Relaxed structures from a DFT study of an ordered monolayer of the amine C6H7N (R-NH2 → RNH2*, R = phenyl) on bare Rh(111)

They can include metastable forms, forms that only their symmetry keeps from distorting, and reference structures, such as a clean host or a free molecule. Many lattices were held, and may come from another functional. Learned potentials proposed many of the starting structures, and made any amorphous part.

A slab (12 C, 14 H, 2 N and 28 Rh atoms), relaxed in rev-vdW-DF2 with the first 14 atoms held:
56
Lattice="-6.6964 -6.9591 0 4.0178 -2.3197 0 0 0 30" pbc="T T F"
Rh -2.678 -7.732 1
Rh -4.018 -5.413 1
Rh -1.339 -5.413 1
Rh -2.679 -3.093 1
Rh 0 -3.093 1
Rh 2.679 -3.093 1
Rh 1.339 -0.773 1
Rh -5.357 -6.186 3.187
Rh -2.678 -6.186 3.187
Rh 0 -6.186 3.187
Rh -1.339 -3.866 3.187
Rh 1.339 -3.866 3.187
Rh 0 -1.546 3.187
Rh 2.679 -1.546 3.187
Rh -2.676 -4.639 5.345
Rh -0.001 -0.002 5.344
Rh -4.016 -6.964 5.353
Rh -1.335 -6.961 5.353
Rh 0.007 -4.635 5.363
Rh -1.329 -2.326 5.376
Rh 1.335 -2.328 5.372
Rh -5.35 -7.713 7.527
Rh -2.678 -7.726 7.534
Rh -4.021 -5.412 7.536
Rh -1.354 -5.42 7.515
Rh -2.686 -3.11 7.514
Rh 2.69 -3.081 7.514
Rh -0.009 -3.089 7.646
N 0.118 -3.242 9.79
H 1.123 -3.442 9.906
H -1.626 -6.276 10.037
H 1.392 -0.905 9.989
H -0.4 -4.108 10.052
C -0.266 -2.144 10.623
C 0.503 -0.975 10.634
H -0.147 -6.254 10.83
N -1.08 -5.834 10.79
H -3.667 -6.286 11.268
H -1.939 -8.287 11.466
C -6.546 -6.885 11.478
H -1.962 -3.183 11.463
C -1.381 -2.256 11.462
C -1.727 -5.721 12.03
C -3.107 -5.954 12.149
C 2.309 -3.527 12.325
C 3.071 -2.359 12.335
H -3.889 -8.495 13
H 1.446 -3.613 12.989
H 0.073 -5.175 13.091
C -1.003 -5.338 13.171
C -3.735 -5.834 13.391
H -4.805 -6.038 13.476
C -1.639 -5.214 14.404
C -3.007 -5.467 14.526
H -1.054 -4.928 15.281
H -3.506 -5.374 15.492

A slab (12 C, 14 H, 2 N and 28 Rh atoms), relaxed in rev-vdW-DF2 with the first 14 atoms held:
56
Lattice="-6.6964 -6.9591 0 4.0178 -2.3197 0 0 0 30" pbc="T T F"
Rh -2.678 -7.732 1
Rh -4.018 -5.413 1
Rh -1.339 -5.413 1
Rh -2.679 -3.093 1
Rh 0 -3.093 1
Rh 2.679 -3.093 1
Rh 1.339 -0.773 1
Rh -5.357 -6.186 3.187
Rh -2.678 -6.186 3.187
Rh 0 -6.186 3.187
Rh -1.339 -3.866 3.187
Rh 1.339 -3.866 3.187
Rh 0 -1.546 3.187
Rh 2.679 -1.546 3.187
Rh -2.676 -4.639 5.345
Rh -0.002 -0.002 5.344
Rh -4.017 -6.964 5.352
Rh -1.335 -6.961 5.353
Rh 0.006 -4.633 5.364
Rh -1.329 -2.325 5.375
Rh 1.335 -2.328 5.373
Rh -5.35 -7.714 7.524
Rh -2.678 -7.726 7.534
Rh -4.019 -5.411 7.536
Rh -1.354 -5.419 7.515
Rh -2.686 -3.109 7.513
Rh 2.691 -3.082 7.517
Rh -0.008 -3.09 7.647
N 0.111 -3.238 9.792
H 1.117 -3.434 9.908
H -1.651 -6.254 10.042
H 1.374 -0.895 9.974
H -0.406 -4.103 10.056
C -0.274 -2.139 10.623
C 0.491 -0.968 10.628
H -0.163 -6.244 10.816
N -1.095 -5.821 10.792
H -3.676 -6.267 11.286
H -1.946 -8.281 11.462
C -6.554 -6.879 11.475
H -1.959 -3.184 11.477
C -1.384 -2.254 11.469
C -1.729 -5.722 12.042
C -3.109 -5.953 12.169
C 2.307 -3.525 12.332
C 3.067 -2.355 12.337
H -3.89 -8.492 13.005
H 1.448 -3.614 13.001
H 0.081 -5.198 13.097
C -0.995 -5.359 13.182
C -3.727 -5.85 13.416
H -4.797 -6.052 13.505
C -1.621 -5.252 14.422
C -2.989 -5.504 14.551
H -1.027 -4.984 15.299
H -3.479 -5.426 15.523

A slab (12 C, 14 H, 2 N and 28 Rh atoms), relaxed in rev-vdW-DF2 with the first 14 atoms held:
56
Lattice="-6.6964 -6.9591 0 4.0178 -2.3197 0 0 0 30" pbc="T T F"
Rh -2.678 -7.732 1
Rh -4.018 -5.413 1
Rh -1.339 -5.413 1
Rh -2.679 -3.093 1
Rh 0 -3.093 1
Rh 2.679 -3.093 1
Rh 1.339 -0.773 1
Rh -5.357 -6.186 3.187
Rh -2.678 -6.186 3.187
Rh 0 -6.186 3.187
Rh -1.339 -3.866 3.187
Rh 1.339 -3.866 3.187
Rh 0 -1.546 3.187
Rh 2.679 -1.546 3.187
Rh -1.337 -6.96 5.348
Rh -2.676 -4.641 5.342
Rh -4.016 -6.963 5.36
Rh 0.006 -4.635 5.363
Rh -1.331 -2.323 5.365
Rh 1.34 -2.322 5.368
Rh 0.007 -0.003 5.359
Rh -2.671 -7.714 7.525
Rh -4.016 -5.398 7.529
Rh -1.353 -5.419 7.523
Rh -2.69 -3.109 7.516
Rh 2.682 -3.096 7.499
Rh -5.365 -7.713 7.594
Rh -0.015 -3.098 7.608
H -4.667 -8.119 9.505
N 0.195 -3.097 9.749
H 1.151 -3.485 9.799
C 1.098 -0.852 10.048
H -0.474 -3.789 10.146
H -4.881 -5.825 10.413
C 0.125 -1.819 10.364
H -1.957 -5.794 10.454
C -5.641 -6.563 10.683
H -0.341 -5.817 10.905
N -1.235 -5.335 11.019
C -0.885 -1.525 11.289
H -1.614 -2.299 11.549
C -2.611 -8.598 11.626
C 3.116 -2.603 11.927
H -2.624 -7.637 12.142
H -3.648 -5.621 12.188
C -1.576 -5.006 12.345
H 2.341 -2.384 12.668
C -2.883 -5.178 12.831
H 0.411 -4.297 12.824
C -0.609 -4.439 13.192
C -3.203 -4.817 14.141
H -4.224 -4.963 14.5
C -0.938 -4.081 14.497
C -2.234 -4.271 14.984
H -0.167 -3.653 15.143
H -2.486 -3.993 16.009

A slab (12 C, 14 H, 2 N and 32 Rh atoms), relaxed in rev-vdW-DF2 with the first 16 atoms held:
60
Lattice="-8.0357 4.6394 0 -2.6785 -4.6394 0 0 0 30" pbc="T T F"
Rh -2.679 -3.093 1
Rh -6.696 -0.773 1
Rh -4.018 -0.773 1
Rh -1.339 -0.773 1
Rh -8.036 1.546 1
Rh -5.357 1.546 1
Rh -2.679 1.546 1
Rh -6.696 3.866 1
Rh -5.357 -1.546 3.187
Rh -2.679 -1.547 3.187
Rh -9.375 0.773 3.187
Rh -6.696 0.773 3.187
Rh -4.018 0.773 3.187
Rh -1.339 0.773 3.187
Rh -8.036 3.093 3.187
Rh -5.357 3.093 3.187
Rh -4.011 2.315 5.341
Rh -8.029 4.635 5.342
Rh -4.007 -2.318 5.368
Rh -8.025 0.002 5.368
Rh -5.34 -0.01 5.376
Rh -2.672 -0.008 5.368
Rh -9.358 2.31 5.377
Rh -6.69 2.312 5.368
Rh -2.672 -3.104 7.512
Rh -6.69 -0.785 7.512
Rh -1.323 -0.768 7.512
Rh -2.672 1.542 7.514
Rh -5.341 1.552 7.511
Rh -6.689 3.863 7.514
Rh -4.019 -0.768 7.635
Rh -8.037 1.551 7.635
N -3.784 -0.842 9.822
N -7.798 1.485 9.821
H -6.2 -1.995 9.874
H -3.445 -1.816 9.871
H -10.219 0.342 9.887
H -7.454 0.513 9.878
H -2.973 -0.23 9.974
H -6.988 2.102 9.962
C -6.028 -1.299 10.709
C -10.039 1.036 10.721
C -4.815 -0.605 10.788
C -8.823 1.727 10.792
H -1.249 0.715 11.628
H -5.279 3.012 11.6
C -2.979 -3.387 11.698
C -7.012 -1.085 11.678
C -4.601 0.292 11.839
C -8.599 2.624 11.841
H -3.649 0.824 11.909
H -7.645 3.154 11.903
C -2.757 -2.493 12.749
C -6.802 -0.19 12.729
C -1.543 -1.807 12.814
C -5.59 0.499 12.804
H -3.531 -2.32 13.501
H -7.583 -0.018 13.474
H -1.349 -1.104 13.629
H -5.405 1.203 13.62

A slab (12 C, 14 H, 2 N and 32 Rh atoms), relaxed in rev-vdW-DF2 with the first 16 atoms held:
60
Lattice="-5.3571 -9.2788 0 4.0178 -2.3197 0 0 0 30" pbc="T T F"
Rh -1.339 -10.052 1
Rh -2.679 -7.732 1
Rh 0 -7.732 1
Rh -1.339 -5.413 1
Rh 1.339 -5.413 1
Rh 0 -3.093 1
Rh 2.679 -3.093 1
Rh 1.339 -0.773 1
Rh -4.018 -8.505 3.187
Rh -1.339 -8.505 3.187
Rh -2.679 -6.186 3.187
Rh 0 -6.186 3.187
Rh -1.339 -3.866 3.187
Rh 1.339 -3.866 3.187
Rh 0 -1.546 3.187
Rh 2.679 -1.546 3.187
Rh -4.013 -6.961 5.338
Rh -1.334 -2.322 5.338
Rh -5.342 -9.286 5.373
Rh -2.674 -9.284 5.367
Rh -1.332 -6.956 5.367
Rh -2.663 -4.647 5.374
Rh 0.005 -4.644 5.366
Rh 1.347 -2.316 5.367
Rh -1.322 -10.046 7.51
Rh -2.675 -7.733 7.514
Rh 0.006 -7.744 7.509
Rh 1.357 -5.407 7.509
Rh 0.004 -3.094 7.513
Rh 2.684 -3.104 7.509
Rh -4.021 -10.046 7.635
Rh -1.343 -5.407 7.636
N -3.778 -10.109 9.816
N -1.089 -5.469 9.816
H -3.515 -6.602 9.901
H -0.735 -6.437 9.881
H -0.283 -4.843 9.946
H -0.845 -1.97 9.889
H 1.929 -1.799 9.883
H -2.972 -9.485 9.952
C -3.326 -5.909 10.733
C -0.662 -1.274 10.721
C -2.107 -5.223 10.794
C 0.555 -0.584 10.788
H 1.433 -3.911 11.635
H -1.229 -8.537 11.654
C -0.277 -8.004 11.716
C 2.382 -3.373 11.7
C -4.576 -8.962 11.832
C -1.871 -4.325 11.839
H -3.621 -8.433 11.89
H -0.915 -3.798 11.892
C 2.607 -2.475 12.746
C -1.535 -11.068 12.807
C -0.044 -7.107 12.762
C 1.174 -6.427 12.818
H -0.813 -6.928 13.518
H 1.835 -2.299 13.5
H -1.339 -10.363 13.619
H 1.376 -5.723 13.629

A slab (12 C, 14 H, 2 N and 32 Rh atoms), relaxed in rev-vdW-DF2 with the first 16 atoms held:
60
Lattice="-6.6964 2.3197 0 -1.3393 -6.9591 0 0 0 30" pbc="T T F"
Rh -4.018 -5.413 1
Rh -1.339 -5.413 1
Rh -5.357 -3.093 1
Rh -2.679 -3.093 1
Rh -6.696 -0.773 1
Rh -4.018 -0.773 1
Rh -1.339 -0.773 1
Rh -5.357 1.546 1
Rh -2.679 -6.186 3.187
Rh -6.696 -3.866 3.187
Rh -4.018 -3.866 3.187
Rh -1.339 -3.866 3.187
Rh -5.357 -1.546 3.187
Rh -2.679 -1.546 3.187
Rh -6.696 0.773 3.187
Rh -4.018 0.773 3.187
Rh -6.698 -2.32 5.33
Rh -2.68 -0.001 5.33
Rh -5.369 -4.646 5.373
Rh -2.684 -4.636 5.36
Rh -4.016 -2.327 5.359
Rh -1.351 -2.326 5.373
Rh -5.362 0.003 5.359
Rh -6.695 2.312 5.36
Rh -4.019 -5.427 7.504
Rh -1.345 -5.415 7.503
Rh -5.367 -3.089 7.507
Rh -6.697 -0.788 7.504
Rh -4.023 -0.775 7.503
Rh -1.349 -0.77 7.507
Rh -2.67 -3.09 7.639
Rh -5.349 1.549 7.639
N -2.843 -3.252 9.82
N -5.518 1.38 9.82
H -3.856 -3.058 9.874
H -6.66 -2.909 9.88
H -2.634 -0.584 9.886
H -6.532 1.568 9.876
H -2.719 -4.262 9.969
H -5.387 0.371 9.967
C -6.137 -3.407 10.711
C -2.115 -1.084 10.716
C -6.136 -4.805 10.786
C -2.119 -2.483 10.787
H -2.768 -6.214 11.616
H -5.458 -1.573 11.605
C -5.458 -2.663 11.68
C -1.433 -0.345 11.687
C -5.457 -5.439 11.83
C -1.444 -3.122 11.831
H -1.457 -4.213 11.894
H -4.128 0.429 11.896
C -4.78 -3.293 12.726
C -0.759 -0.981 12.733
C -4.784 -4.687 12.796
C -0.768 -2.376 12.799
H -4.241 -2.702 13.47
H -0.218 -0.394 13.479
H -4.259 -5.2 13.607
H -6.943 -0.573 13.609

A slab (12 C, 14 H, 2 N and 32 Rh atoms), relaxed in rev-vdW-DF2 with the first 16 atoms held:
60
Lattice="-5.3571 -9.2788 0 4.0178 -2.3197 0 0 0 30" pbc="T T F"
Rh -1.339 -10.052 1
Rh -2.679 -7.732 1
Rh 0 -7.732 1
Rh -1.339 -5.413 1
Rh 1.339 -5.413 1
Rh 0 -3.093 1
Rh 2.679 -3.093 1
Rh 1.339 -0.773 1
Rh -4.018 -8.505 3.187
Rh -1.339 -8.505 3.187
Rh -2.679 -6.186 3.187
Rh 0 -6.186 3.187
Rh -1.339 -3.866 3.187
Rh 1.339 -3.866 3.187
Rh 0 -1.546 3.187
Rh 2.679 -1.546 3.187
Rh -2.67 -4.645 5.347
Rh -5.35 -9.28 5.355
Rh -2.663 -9.289 5.362
Rh -4.013 -6.964 5.364
Rh -1.319 -6.968 5.352
Rh 0.006 -4.636 5.362
Rh -1.324 -2.328 5.369
Rh 1.34 -2.329 5.367
Rh -2.659 -7.747 7.49
Rh -1.338 -5.414 7.505
Rh 1.351 -5.416 7.502
Rh 2.683 -3.103 7.512
Rh 1.343 -0.781 7.509
Rh -1.351 -10.062 7.595
Rh -0.008 -7.716 7.586
Rh -0.009 -3.079 7.649
H -3.187 -5.906 9.389
N -1.028 -10.114 9.744
H -4.1 -8.212 9.671
H -0.436 -4.23 9.945
H 1.103 -3.57 9.885
N 0.096 -3.353 9.908
C -0.067 -7.902 9.991
H -1.66 -10.797 10.173
H 0.703 -5.941 10.291
C -1.009 -8.86 10.405
H 1.356 -1.116 10.519
C -0.044 -6.658 10.632
C -0.251 -2.463 10.961
C 0.521 -1.321 11.199
C -1.905 -8.569 11.436
C -0.931 -6.362 11.667
H -1.925 -3.639 11.65
H -2.596 -9.341 11.777
C -1.342 -2.731 11.799
C -1.866 -7.323 12.069
H -0.88 -5.401 12.182
C 0.203 -0.47 12.26
H -4.547 -8.859 12.445
C 2.346 -4.183 12.841
H -2.559 -7.105 12.886
C 3.119 -3.046 13.08
H 1.485 -4.408 13.477
H 2.869 -2.367 13.897

A slab (6 C, 7 H, 1 N and 20 Rh atoms), relaxed in rev-vdW-DF2 with the first 10 atoms held:
34
Lattice="-5.3571 -4.6394 0 4.0178 -2.3197 0 0 0 30" pbc="T T F"
Rh -1.339 -5.413 1
Rh -2.679 -3.093 1
Rh 0 -3.093 1
Rh 2.679 -3.093 1
Rh 1.339 -0.773 1
Rh -4.018 -3.866 3.187
Rh -1.339 -3.866 3.187
Rh 1.339 -3.866 3.187
Rh 0 -1.547 3.187
Rh 2.679 -1.547 3.187
Rh -2.679 -4.642 5.346
Rh 0 -0.003 5.343
Rh 0.003 -4.639 5.367
Rh -1.332 -2.326 5.377
Rh 1.333 -2.328 5.369
Rh -4.02 -5.401 7.523
Rh -1.356 -5.42 7.526
Rh -2.684 -3.111 7.522
Rh 2.686 -3.085 7.518
Rh -0.01 -3.087 7.636
N 0.116 -3.302 9.804
H -0.389 -4.187 9.944
H 1.123 -3.494 9.902
H 1.313 -0.959 10.22
C -0.317 -2.288 10.713
C 0.425 -1.108 10.846
H -2.034 -3.418 11.373
C -1.462 -2.491 11.493
C 0.024 -0.146 11.77
H -0.729 -6.186 11.876
C 2.163 -3.84 12.419
C 2.907 -2.666 12.562
H 1.271 -3.999 13.029
H 2.595 -1.907 13.283

A slab (6 C, 7 H, 1 N and 20 Rh atoms), relaxed in rev-vdW-DF2 with the first 10 atoms held:
34
Lattice="-5.3571 -4.6394 0 4.0178 -2.3197 0 0 0 30" pbc="T T F"
Rh -1.339 -5.413 1
Rh -2.679 -3.093 1
Rh 0 -3.093 1
Rh 2.679 -3.093 1
Rh 1.339 -0.773 1
Rh -4.018 -3.866 3.187
Rh -1.339 -3.866 3.187
Rh 1.339 -3.866 3.187
Rh 0 -1.547 3.187
Rh 2.679 -1.547 3.187
Rh 1.341 -2.323 5.347
Rh 0.001 -0.003 5.347
Rh -2.675 -4.637 5.369
Rh 0.007 -4.646 5.376
Rh -1.343 -2.328 5.368
Rh -1.343 -5.431 7.519
Rh 0.012 -3.083 7.519
Rh 2.681 -3.08 7.531
Rh 1.327 -0.785 7.531
Rh -2.692 -3.087 7.625
N -2.481 -3.201 9.786
H -2.343 -4.214 9.908
H -1.567 -2.744 9.903
C 0.578 -5.009 10.706
H -4.607 -4.506 10.715
H 1.517 -3.069 10.821
C -0.472 -5.825 11.146
C 0.714 -3.707 11.204
C -1.346 -5.355 12.129
C -0.167 -3.247 12.186
H -2.157 -5.999 12.482
H -0.051 -2.235 12.584
C -1.192 -4.071 12.663
H -1.878 -3.708 13.43

A slab (6 C, 7 H, 1 N and 20 Rh atoms), relaxed in rev-vdW-DF2 with the first 10 atoms held:
34
Lattice="-5.3571 -4.6394 0 4.0178 -2.3197 0 0 0 30" pbc="T T F"
Rh -1.339 -5.413 1
Rh -2.679 -3.093 1
Rh 0 -3.093 1
Rh 2.679 -3.093 1
Rh 1.339 -0.773 1
Rh -4.018 -3.866 3.187
Rh -1.339 -3.866 3.187
Rh 1.339 -3.866 3.187
Rh 0 -1.547 3.187
Rh 2.679 -1.547 3.187
Rh -2.68 -4.64 5.347
Rh -0.001 -0.004 5.346
Rh 0 -4.634 5.368
Rh -1.339 -2.322 5.371
Rh 1.329 -2.33 5.369
Rh -4.015 -5.399 7.525
Rh -1.35 -5.42 7.525
Rh -2.687 -3.104 7.52
Rh 2.684 -3.078 7.52
Rh 0.005 -3.094 7.633
N -0.209 -3.124 9.806
H -0.646 -4.044 9.95
H -0.936 -2.401 9.921
H 1.147 -0.849 10.07
C 0.894 -2.905 10.689
C 1.504 -1.646 10.737
H 0.848 -4.912 11.49
C 1.341 -3.934 11.528
C -2.81 -6.06 11.634
H -2.343 -5.071 11.675
C 2.389 -3.698 12.423
C 2.995 -2.44 12.479
H -1.285 -2.182 13.078
H 3.814 -2.258 13.178
